Calculated properties

1. F8 Fe1 Sb2 in #2: HSE magnitude of the largest Fe magnetic moment within atomic spheres 3.45 μ_B
2. K3ScIn2O6 in C2/m: r²SCAN K 3p electron count per atom (filled states) 5.9, occupied K 3p band centre relative to the VBM -12.22 eV, Sc 3d electron count per atom (filled states) 1.1, occupied Sc 3d band centre relative to the VBM -1.99 eV, In 5s electron count per atom (filled states) 0.6, occupied In 5s band centre relative to the VBM -4.13 eV
3. Cd1 Ni4 Sc1 in #216: r²SCAN cell volume per atom 13.2 Å3/atom
4. C₉H₁₂Cl₂CuN₄ in #2: r²SCAN+rVV10 net magnetization 0.04 μB per atom
5. Cu1 Fe1 Ge4 in #140: r²SCAN largest sphere-integrated spin magnetisation 1.32 μ_B
6. Ac2 O5 Pd1 Ra1 in #127: r²SCAN effective hole mass parallel to the ab plane 7.1 mₑ, hole effective mass along the c axis 1.8 mₑ
7. La1 Y3 in #187: r²SCAN ΔE_f 0.03 eV per atom
8. Pd1 Se2 Te1 Y4 in #10: r²SCAN+rVV10 ε_2^inter(3 eV) 5.1, ε_2^inter(5 eV) 7.8
9. silver telluride in #164: r²SCAN+rVV10 E_above_hull 15 meV per atom, crystal binding energy relative to isolated atoms 3.01 eV per atom, density ρ 8.07 g/cc, heat of formation with spin-orbit effects included -0.062 eV per atom [observed: Ag2Te (P21/c): cohesive energy = 2.82 eV per atom (heats of formation), formation enthalpy = -36 kJ/mol, or -0.124 eV/atom (298.15 K); Ag2Te (hessite, P21/c): density = 8.5 g/cm³]
10. Ce1 K2 O15 Ta5 in #127: r²SCAN+U magnitude of the Ce spin magnetic moment with spin-orbit coupling 0.94 μ_B, total spin magnetization with SOC 0.99 μB per formula unit
11. Cl6 In1 Np1 Pb1 in #163: r²SCAN+rVV10 effective hole mass parallel to the ab plane 25 mₑ, hole effective mass along the c axis 26 mₑ
12. Ni1 Rh2 Sr2 in #64: r²SCAN average Bader charge of Sr 1.27 e, average Bader charge of Ni -0.43 e, average Bader charge of Rh -1.06 e
13. Fe1 Ir4 Rh4 in #139: r²SCAN color coordinate L* 90, a* 0.00, yellowness (b*) 2, C* 2
14. Sn5 Te7 in #12: r²SCAN+rVV10 K_0 31 GPa
15. Ag2 Ba1 Mg1 Zn1 in #44: r²SCAN mean Bader basin volume V_Bader of Ba 28.0 Å³, mean Bader basin volume V_Bader of Mg 9.6 Å³, mean Bader basin volume V_Bader of Ag 29.8 Å³, mean Bader basin volume V_Bader of Zn 26.2 Å³
16. Ag1 Au3 Ba2 Ga4 in #115: r²SCAN bare Drude plasma energy 4.24 eV, minimum unscreened plasma energy over polarizations 3.52 eV, energy of the lowest-lying plasmon 10.86 eV, LSPR quality factor −ε′/ε″ (λ = 633 nm) 0.67, solar absorptivity of the opaque material 35 %, visible light transmittance of a 10 nm film 28 %
17. Al2 Au4 Ba3 in #12: r²SCAN bare Drude plasma energy 2.74 eV, minimum unscreened plasma energy over polarizations 1.95 eV, energy of the lowest-lying plasmon 7.85 eV, LSPR quality factor −ε′/ε″ (λ = 633 nm) 0.39, solar absorptivity of the opaque material 43 %, visible light transmittance of a 10 nm film 39 %
18. C6 Sc3 Ta2 W1 in #12: r²SCAN K_0 254 GPa
19. Mn1 Sn3 Te4 in #65: r²SCAN+rVV10 Mn 3d electron count per atom (filled states) 5.4, DOS-weighted average of E − E_F over occupied Mn 3d states -4.13 eV, Sn 5s electron count per atom (filled states) 1.9, DOS-weighted average of E − E_F over occupied Sn 5s states -6.63 eV, Sn 5p electron count per atom (filled states) 2.0, Te 5s electron count per atom (filled states) 1.8
20. Ni1 Sb2 Ti6 in #189: r²SCAN stiffness coefficient c11 221 GPa, stiffness coefficient c12 98.7 GPa, stiffness coefficient c13 83.3 GPa, stiffness coefficient c33 152 GPa, stiffness coefficient c44 84.3 GPa
21. Cl6 Pd1 Rb1 Sc1 in #149: r²SCAN+rVV10 m_n* parallel to the (001) plane 8.8 mₑ, conduction-band effective mass along c 18 mₑ
22. Ga1 Ir1 Sc1 Zn1 in #216: r²SCAN N(E_F) 0.30 per eV per atom
23. Cu1 Pd2 Zr2 in #127: r²SCAN ε_2^inter(3 eV) 18, ε_2^inter(5 eV) 9.5
24. Ba1 Ca1 Sb4 in #6: r²SCAN+rVV10 magnitude of C_Q(Ca) 0.963 MHz, highest ν_NQR(Ca) 0.199 MHz
25. C₅H₉NS₂ in #2: r²SCAN+rVV10 K_0 11 GPa
26. Ca3 Ga1 in #11: r²SCAN stiffness coefficient c11 34.6 GPa, stiffness coefficient c12 15.0 GPa, stiffness coefficient c13 18.0 GPa, stiffness coefficient c22 37.3 GPa, stiffness coefficient c23 15.0 GPa, stiffness coefficient c33 39.2 GPa
27. Mg5 Si2 Sr1 in #71: r²SCAN calculated VBM–CBM gap 0.00 eV
28. F5 Hg1 Rb2 in #15: r²SCAN electric field gradient V_zz at Rb 3.71 ×10²¹ V/m², asymmetry parameter of the electric field gradient at Rb 0.72, magnitude of C_Q(Rb) 12.0 MHz, highest ν_NQR(Rb) 6.48 MHz
29. As2 Mn1 in #12: r²SCAN electric field gradient V_zz at Mn -2.46 ×10²¹ V/m², asymmetry parameter of the electric field gradient at Mn 0.29, magnitude of C_Q(Mn) 19.7 MHz, highest ν_NQR(Mn) 5.81 MHz
30. Cs4K2SbAs in P-6m2: r²SCAN+rVV10 Cs 5p electron count per atom (filled states) 6.0, occupied Cs 5p band centre relative to the VBM -9.89 eV, K 3p electron count per atom (filled states) 6.0, occupied K 3p band centre relative to the VBM -14.94 eV, Sb 5s electron count per atom (filled states) 1.8, occupied Sb 5s band centre relative to the VBM -7.24 eV
31. P1 S4 Si3 Y8 in #166: r²SCAN Fermi-level DOS projected onto Y 4d orbitals (per eV per Y atom) 0.25, Fermi-level DOS projected onto Si 3p orbitals (per eV per Si atom) 0.17, Fermi-level DOS projected onto P 3p orbitals (per eV per P atom) 0.044, Fermi-level DOS projected onto S 3p orbitals (per eV per S atom) 0.044
32. Ca2 Mg6 Sn3 in #189: r²SCAN bare Drude plasma energy 2.60 eV, minimum unscreened plasma energy over polarizations 2.07 eV, energy of the lowest-lying plasmon 11.88 eV, solar absorptivity of the opaque material 46 %, visible light transmittance of a 10 nm film 17 %, width of the hyperbolic region 0.00 eV